formula & symmetry & case & method & remark & result \\
\hline
HfBe2 & P6/mmm & r2SCAN structure & PBEsol + Boltzmann transport with a constant relaxation time & the same calculation in r2SCAN missed its lab check on Hall coefficients for a constant mean free path; the lattice has imaginary phonons at 295 K in one or more functionals & normal Hall coefficient at 295 K (low field along a, negative for n-type conduction) 0.687 ×10⁻¹⁰ m³/C; ordinary part of the weak-field Hall coefficient at 295 K for H//c (R$_H$ < 0 if electron-like) 3.59 ×10⁻¹⁰ m³/C; orientationally averaged weak-field ordinary Hall coefficient at 295 K 1.66 ×10⁻¹⁰ m³/C \\
Zr$_5$Al$_4$ & #193 & r2SCAN structure & r²SCAN + Boltzmann transport with a constant relaxation time & this method missed its lab check on Hall coefficients for a constant mean free path; so anisotropic that a polycrystal's value can lie far from the mean & normal Hall coefficient at 295 K (low field along a, negative for n-type conduction) -1.65 ×10⁻¹⁰ m³/C; ordinary part of the weak-field Hall coefficient at 295 K for H//c (R$_H$ < 0 if electron-like) 13.9 ×10⁻¹⁰ m³/C; orientationally averaged weak-field ordinary Hall coefficient at 295 K 3.52 ×10⁻¹⁰ m³/C \\
Nb$_4$V$_2$Si$_5$ & #72 & r2SCAN structure, axes c < a < b & HSE06 + Boltzmann transport with a constant mean free path & the same calculation in r2SCAN missed its lab check; a component's sign depends on the scattering that is assumed & normal Hall coefficient at 295 K (low field along a, negative for n-type conduction) -0.805 ×10⁻¹⁰ m³/C; ordinary Hall coefficient for B ∥ b and ω$_{cτ}$ ≪ 1 at 295 K (R$_H$ < 0 for electrons) -2.42 ×10⁻¹⁰ m³/C; ordinary part of the weak-field Hall coefficient at 295 K for H//c (R$_H$ < 0 if electron-like) 3.82 ×10⁻¹⁰ m³/C; orientationally averaged weak-field ordinary Hall coefficient at 295 K 0.199 ×10⁻¹⁰ m³/C \\
Rh$_3$Te$_8$ & #148 & r2SCAN structure & LAK + Boltzmann transport with a constant mean free path & the same calculation in r2SCAN missed its lab check; without dispersion, so weakly bound layers or chains may lie too far apart; so anisotropic that a polycrystal's value can lie far from the mean & normal Hall coefficient at 295 K (low field along a, negative for n-type conduction) -17.7 ×10⁻¹⁰ m³/C; ordinary part of the weak-field Hall coefficient at 295 K for H//c (R$_H$ < 0 if electron-like) -15.8 ×10⁻¹⁰ m³/C; orientationally averaged weak-field ordinary Hall coefficient at 295 K -17.1 ×10⁻¹⁰ m³/C \\
o-ZrRuP & - & r2SCAN structure, axes b < a < c & PBEsol + Boltzmann transport with a constant mean free path & the same calculation in r2SCAN missed its lab check & normal Hall coefficient at 295 K (low field along a, negative for n-type conduction) -0.621 ×10⁻¹⁰ m³/C; ordinary Hall coefficient for B ∥ b and ω$_{cτ}$ ≪ 1 at 295 K (R$_H$ < 0 for electrons) 0.562 ×10⁻¹⁰ m³/C; ordinary part of the weak-field Hall coefficient at 295 K for H//c (R$_H$ < 0 if electron-like) 0.036 ×10⁻¹⁰ m³/C; orientationally averaged weak-field ordinary Hall coefficient at 295 K -0.008 ×10⁻¹⁰ m³/C \\
TaZn2 & P63/mmc & r2SCAN structure & PBEsol + Boltzmann transport with a constant relaxation time & the same calculation in r2SCAN missed its lab check on Hall coefficients for a constant mean free path; the mean Hall coefficient's sign depends on the scattering that is assumed & normal Hall coefficient at 295 K (low field along a, negative for n-type conduction) -12.1 ×10⁻¹⁰ m³/C; ordinary part of the weak-field Hall coefficient at 295 K for H//c (R$_H$ < 0 if electron-like) -14.4 ×10⁻¹⁰ m³/C; orientationally averaged weak-field ordinary Hall coefficient at 295 K -12.9 ×10⁻¹⁰ m³/C \\
Li$_2$RhAl & #216 & r2SCAN structure & HSE06 + Boltzmann transport with a constant relaxation time & the same calculation in r2SCAN missed its lab check on Hall coefficients for a constant mean free path; the mean Hall coefficient's sign depends on the scattering that is assumed & ordinary low-field Hall coefficient R$_H$ at 295 K (negative for electrons) 0.100 ×10⁻¹⁰ m³/C \\
SrPtIn$_4$ & #63 & r2SCAN structure, axes a < c < b & r²SCAN + Boltzmann transport with a constant mean free path & this method missed its lab check; a component's sign depends on the scattering that is assumed; the bands' parts of the mean Hall coefficient nearly cancel, so unequal scattering could change even its sign & normal Hall coefficient at 295 K (low field along a, negative for n-type conduction) -0.732 ×10⁻¹⁰ m³/C; ordinary Hall coefficient for B ∥ b and ω$_{cτ}$ ≪ 1 at 295 K (R$_H$ < 0 for electrons) 0.897 ×10⁻¹⁰ m³/C; ordinary part of the weak-field Hall coefficient at 295 K for H//c (R$_H$ < 0 if electron-like) 2.43 ×10⁻¹⁰ m³/C; orientationally averaged weak-field ordinary Hall coefficient at 295 K 0.864 ×10⁻¹⁰ m³/C \\
Lu$_2$Ni$_2$Al & #71 & r2SCAN structure, axes a < b < c & HSE06 + Boltzmann transport with a constant mean free path & the same calculation in r2SCAN missed its lab check; so anisotropic that a polycrystal's value can lie far from the mean & normal Hall coefficient at 295 K (low field along a, negative for n-type conduction) -6.25 ×10⁻¹⁰ m³/C; ordinary Hall coefficient for B ∥ b and ω$_{cτ}$ ≪ 1 at 295 K (R$_H$ < 0 for electrons) 2.15 ×10⁻¹⁰ m³/C; ordinary part of the weak-field Hall coefficient at 295 K for H//c (R$_H$ < 0 if electron-like) 1.50 ×10⁻¹⁰ m³/C; orientationally averaged weak-field ordinary Hall coefficient at 295 K -0.866 ×10⁻¹⁰ m³/C \\
LaIr$_3$ & #166 & r2SCAN structure & LAK + Boltzmann transport with a constant mean free path & the same calculation in r2SCAN missed its lab check & normal Hall coefficient at 295 K (low field along a, negative for n-type conduction) 1.91 ×10⁻¹⁰ m³/C; ordinary part of the weak-field Hall coefficient at 295 K for H//c (R$_H$ < 0 if electron-like) 1.77 ×10⁻¹⁰ m³/C; orientationally averaged weak-field ordinary Hall coefficient at 295 K 1.86 ×10⁻¹⁰ m³/C \\
YPtGe & #62 & r2SCAN structure, axes b < a < c & PBEsol + Boltzmann transport with a constant mean free path & the same calculation in r2SCAN missed its lab check; a component's sign depends on the scattering that is assumed; so anisotropic that a polycrystal's value can lie far from the mean & normal Hall coefficient at 295 K (low field along a, negative for n-type conduction) 4.34 ×10⁻¹⁰ m³/C; ordinary Hall coefficient for B ∥ b and ω$_{cτ}$ ≪ 1 at 295 K (R$_H$ < 0 for electrons) -0.876 ×10⁻¹⁰ m³/C; ordinary part of the weak-field Hall coefficient at 295 K for H//c (R$_H$ < 0 if electron-like) 2.43 ×10⁻¹⁰ m³/C; orientationally averaged weak-field ordinary Hall coefficient at 295 K 1.97 ×10⁻¹⁰ m³/C \\
Ni$_3$In$_2$S$_2$ & #166 & r2SCAN structure & r²SCAN+SOC + Boltzmann transport with a constant mean free path & the same calculation in r2SCAN missed its lab check; so anisotropic that a polycrystal's value can lie far from the mean & normal Hall coefficient at 295 K (low field along a, negative for n-type conduction) -1.93 ×10⁻¹⁰ m³/C; ordinary part of the weak-field Hall coefficient at 295 K for H//c (R$_H$ < 0 if electron-like) 2.85 ×10⁻¹⁰ m³/C; orientationally averaged weak-field ordinary Hall coefficient at 295 K -0.336 ×10⁻¹⁰ m³/C \\
LaNiC$_2$ & #38 & r2SCAN structure, axes a < b < c & HSE06 + Boltzmann transport with a constant mean free path & the same calculation in r2SCAN missed its lab check; a component's sign depends on the scattering that is assumed; so anisotropic that a polycrystal's value can lie far from the mean & normal Hall coefficient at 295 K (low field along a, negative for n-type conduction) 5.38 ×10⁻¹⁰ m³/C; ordinary Hall coefficient for B ∥ b and ω$_{cτ}$ ≪ 1 at 295 K (R$_H$ < 0 for electrons) -1.68 ×10⁻¹⁰ m³/C; ordinary part of the weak-field Hall coefficient at 295 K for H//c (R$_H$ < 0 if electron-like) -0.499 ×10⁻¹⁰ m³/C; orientationally averaged weak-field ordinary Hall coefficient at 295 K 1.07 ×10⁻¹⁰ m³/C \\
RbTe$_6$ & #15 & r2SCAN structure, axes b < a < c & LAK + Boltzmann transport with a constant mean free path & the same calculation in r2SCAN missed its lab check; without dispersion, so weakly bound layers or chains may lie too far apart; so anisotropic that a polycrystal's value can lie far from the mean; numerically unsure, as it hardly conducts in one direction & orientationally averaged weak-field ordinary Hall coefficient at 295 K 36.7 ×10⁻¹⁰ m³/C \\
BaAg$_2$ & #191 & r2SCAN structure & PBEsol + Boltzmann transport with a constant relaxation time & the same calculation in r2SCAN missed its lab check on Hall coefficients for a constant mean free path & normal Hall coefficient at 295 K (low field along a, negative for n-type conduction) -4.31 ×10⁻¹⁰ m³/C; ordinary part of the weak-field Hall coefficient at 295 K for H//c (R$_H$ < 0 if electron-like) -5.42 ×10⁻¹⁰ m³/C; orientationally averaged weak-field ordinary Hall coefficient at 295 K -4.68 ×10⁻¹⁰ m³/C \\
Cs$_2$AgAuCl$_6$ & #225 & r2SCAN structure & HSE06 + Boltzmann transport with a constant relaxation time & the same calculation in r2SCAN missed its lab check on Hall coefficients for a constant mean free path; without dispersion, so weakly bound layers or chains may lie too far apart; the mean Hall coefficient's sign depends on the scattering that is assumed & ordinary low-field Hall coefficient R$_H$ at 295 K (negative for electrons) 5.24 ×10⁻¹⁰ m³/C \\
HfCoAs & Pnma & r2SCAN structure, axes b < a < c & r²SCAN+SOC + Boltzmann transport with a constant relaxation time & the same calculation in r2SCAN missed its lab check on Hall coefficients for a constant mean free path; its Fermi surface is small, so slight doping could change this greatly & normal Hall coefficient at 295 K (low field along a, negative for n-type conduction) -265 ×10⁻¹⁰ m³/C; ordinary Hall coefficient for B ∥ b and ω$_{cτ}$ ≪ 1 at 295 K (R$_H$ < 0 for electrons) -2.86 ×10⁻¹⁰ m³/C; ordinary part of the weak-field Hall coefficient at 295 K for H//c (R$_H$ < 0 if electron-like) 236 ×10⁻¹⁰ m³/C; orientationally averaged weak-field ordinary Hall coefficient at 295 K -10.8 ×10⁻¹⁰ m³/C \\
Ba7Al13 & P-3m1 & r2SCAN structure & r²SCAN+SOC + Boltzmann transport with a constant relaxation time & the same calculation in r2SCAN missed its lab check on Hall coefficients for a constant mean free path; a component's sign depends on the scattering that is assumed; so anisotropic that a polycrystal's value can lie far from the mean & normal Hall coefficient at 295 K (low field along a, negative for n-type conduction) 7.46 ×10⁻¹⁰ m³/C; ordinary part of the weak-field Hall coefficient at 295 K for H//c (R$_H$ < 0 if electron-like) -2.29 ×10⁻¹⁰ m³/C; orientationally averaged weak-field ordinary Hall coefficient at 295 K 4.21 ×10⁻¹⁰ m³/C \\
T′-La$_2$PdO$_4$ & - & r2SCAN structure & LAK + Boltzmann transport with a constant mean free path & the same calculation in r2SCAN missed its lab check; it has a gap, or nearly one, in some functional, so may be no metal; the mean Hall coefficient's sign depends on the scattering that is assumed; may not be converged; so anisotropic that a polycrystal's value can lie far from the mean; numerically unsure, as it hardly conducts in one direction & normal Hall coefficient at 295 K (low field along a, negative for n-type conduction) 66.2 ×10⁻¹⁰ m³/C; ordinary part of the weak-field Hall coefficient at 295 K for H//c (R$_H$ < 0 if electron-like) -3.22 ×10⁻¹⁰ m³/C; orientationally averaged weak-field ordinary Hall coefficient at 295 K 43.0 ×10⁻¹⁰ m³/C \\
LaNi$_9$Si$_2$ & #141 & r2SCAN structure & LAK + Boltzmann transport with a constant relaxation time & the same calculation in r2SCAN missed its lab check on Hall coefficients for a constant mean free path; so anisotropic that a polycrystal's value can lie far from the mean & normal Hall coefficient at 295 K (low field along a, negative for n-type conduction) 1.44 ×10⁻¹⁰ m³/C; ordinary part of the weak-field Hall coefficient at 295 K for H//c (R$_H$ < 0 if electron-like) -4.13 ×10⁻¹⁰ m³/C; orientationally averaged weak-field ordinary Hall coefficient at 295 K -0.415 ×10⁻¹⁰ m³/C \\
SrAu$_2$Ga$_2$ & #129 & r2SCAN structure & LAK + Boltzmann transport with a constant relaxation time & the same calculation in r2SCAN missed its lab check on Hall coefficients for a constant mean free path; the mean Hall coefficient's sign depends on the scattering that is assumed; so anisotropic that a polycrystal's value can lie far from the mean & normal Hall coefficient at 295 K (low field along a, negative for n-type conduction) -0.142 ×10⁻¹⁰ m³/C; ordinary part of the weak-field Hall coefficient at 295 K for H//c (R$_H$ < 0 if electron-like) -0.386 ×10⁻¹⁰ m³/C; orientationally averaged weak-field ordinary Hall coefficient at 295 K -0.224 ×10⁻¹⁰ m³/C \\
Ru$_2$B$_3$ & #194 & r2SCAN structure & r²SCAN+SOC + Boltzmann transport with a constant relaxation time & the same calculation in r2SCAN missed its lab check on Hall coefficients for a constant mean free path; a component's sign depends on the scattering that is assumed & normal Hall coefficient at 295 K (low field along a, negative for n-type conduction) 3.50 ×10⁻¹⁰ m³/C; ordinary part of the weak-field Hall coefficient at 295 K for H//c (R$_H$ < 0 if electron-like) 0.646 ×10⁻¹⁰ m³/C; orientationally averaged weak-field ordinary Hall coefficient at 295 K 2.55 ×10⁻¹⁰ m³/C \\
Hf$_2$NiP & #11 & r2SCAN structure, axes b < a < c & HSE06 + Boltzmann transport with a constant relaxation time & the same calculation in r2SCAN missed its lab check on Hall coefficients for a constant mean free path; a component's sign depends on the scattering that is assumed; so anisotropic that a polycrystal's value can lie far from the mean & orientationally averaged weak-field ordinary Hall coefficient at 295 K 2.08 ×10⁻¹⁰ m³/C \\
YCuAs$_2$ & #129 & r2SCAN structure & r²SCAN + Boltzmann transport with a constant mean free path & this method missed its lab check; the mean Hall coefficient's sign depends on the scattering that is assumed; the bands' parts of the mean Hall coefficient nearly cancel, so unequal scattering could change even its sign; so anisotropic that a polycrystal's value can lie far from the mean; numerically unsure, as it hardly conducts in one direction & normal Hall coefficient at 295 K (low field along a, negative for n-type conduction) 0.247 ×10⁻¹⁰ m³/C; ordinary part of the weak-field Hall coefficient at 295 K for H//c (R$_H$ < 0 if electron-like) 2.30 ×10⁻¹⁰ m³/C; orientationally averaged weak-field ordinary Hall coefficient at 295 K 0.933 ×10⁻¹⁰ m³/C \\
RhSn2 & Cmce & r2SCAN structure, axes b < c < a & LAK + Boltzmann transport with a constant mean free path & the same calculation in r2SCAN missed its lab check; so anisotropic that a polycrystal's value can lie far from the mean & normal Hall coefficient at 295 K (low field along a, negative for n-type conduction) -2.34 ×10⁻¹⁰ m³/C; ordinary Hall coefficient for B ∥ b and ω$_{cτ}$ ≪ 1 at 295 K (R$_H$ < 0 for electrons) 10.2 ×10⁻¹⁰ m³/C; ordinary part of the weak-field Hall coefficient at 295 K for H//c (R$_H$ < 0 if electron-like) 6.33 ×10⁻¹⁰ m³/C; orientationally averaged weak-field ordinary Hall coefficient at 295 K 4.72 ×10⁻¹⁰ m³/C \\
Zr$_5$Sn$_3$Se & #193 & r2SCAN structure & HSE06 + Boltzmann transport with a constant relaxation time & the same calculation in r2SCAN missed its lab check on Hall coefficients for a constant mean free path; the mean Hall coefficient's sign depends on the scattering that is assumed; so anisotropic that a polycrystal's value can lie far from the mean & normal Hall coefficient at 295 K (low field along a, negative for n-type conduction) 12.5 ×10⁻¹⁰ m³/C; ordinary part of the weak-field Hall coefficient at 295 K for H//c (R$_H$ < 0 if electron-like) -5.52 ×10⁻¹⁰ m³/C; orientationally averaged weak-field ordinary Hall coefficient at 295 K 6.51 ×10⁻¹⁰ m³/C \\
ScNiC$_2$ & #129 & r2SCAN structure & PBEsol + Boltzmann transport with a constant mean free path & the same calculation in r2SCAN missed its lab check; the mean Hall coefficient's sign depends on the scattering that is assumed & normal Hall coefficient at 295 K (low field along a, negative for n-type conduction) -0.276 ×10⁻¹⁰ m³/C; ordinary part of the weak-field Hall coefficient at 295 K for H//c (R$_H$ < 0 if electron-like) 0.406 ×10⁻¹⁰ m³/C; orientationally averaged weak-field ordinary Hall coefficient at 295 K -0.049 ×10⁻¹⁰ m³/C \\
ScCu4In & F-43m & r2SCAN structure & PBEsol + Boltzmann transport with a constant mean free path & the same calculation in r2SCAN missed its lab check; the mean Hall coefficient's sign depends on the scattering that is assumed & ordinary low-field Hall coefficient R$_H$ at 295 K (negative for electrons) 15.1 ×10⁻¹⁰ m³/C \\
CoBe$_{12}$ & #139 & r2SCAN structure & LAK + Boltzmann transport with a constant mean free path & the same calculation in r2SCAN missed its lab check & normal Hall coefficient at 295 K (low field along a, negative for n-type conduction) 5.01 ×10⁻¹⁰ m³/C; ordinary part of the weak-field Hall coefficient at 295 K for H//c (R$_H$ < 0 if electron-like) -4.68 ×10⁻¹⁰ m³/C; orientationally averaged weak-field ordinary Hall coefficient at 295 K 1.78 ×10⁻¹⁰ m³/C \\
cubic NbC & - & r2SCAN structure & r²SCAN+SOC + Boltzmann transport with a constant relaxation time & the same calculation in r2SCAN missed its lab check on Hall coefficients for a constant mean free path & ordinary low-field Hall coefficient R$_H$ at 295 K (negative for electrons) -0.935 ×10⁻¹⁰ m³/C \\
Ti$_2$TlC MAX phase & - & r2SCAN structure & r²SCAN + Boltzmann transport with a constant mean free path & this method missed its lab check; so anisotropic that a polycrystal's value can lie far from the mean & normal Hall coefficient at 295 K (low field along a, negative for n-type conduction) 2.65 ×10⁻¹⁰ m³/C; ordinary part of the weak-field Hall coefficient at 295 K for H//c (R$_H$ < 0 if electron-like) 4.69 ×10⁻¹⁰ m³/C; orientationally averaged weak-field ordinary Hall coefficient at 295 K 3.33 ×10⁻¹⁰ m³/C \\
Ca$_3$Pd & #62 & r2SCAN structure, axes c < a < b & HSE06 + Boltzmann transport with a constant relaxation time & the same calculation in r2SCAN missed its lab check on Hall coefficients for a constant mean free path; the mean Hall coefficient's sign depends on the scattering that is assumed & normal Hall coefficient at 295 K (low field along a, negative for n-type conduction) -3.18 ×10⁻¹⁰ m³/C; ordinary Hall coefficient for B ∥ b and ω$_{cτ}$ ≪ 1 at 295 K (R$_H$ < 0 for electrons) -1.92 ×10⁻¹⁰ m³/C; ordinary part of the weak-field Hall coefficient at 295 K for H//c (R$_H$ < 0 if electron-like) 1.65 ×10⁻¹⁰ m³/C; orientationally averaged weak-field ordinary Hall coefficient at 295 K -1.15 ×10⁻¹⁰ m³/C \\